* Zn2SnPbPBi2Sb (P1), 1 + 1 superlattice: PET-OMat-S (machine-learned potential) elastic Debye temperature 167.4 K
* LaSc₃P₄ (Cmmm): MACE-MPA-0 (machine-learned potential) elastic Debye temperature 462.1 K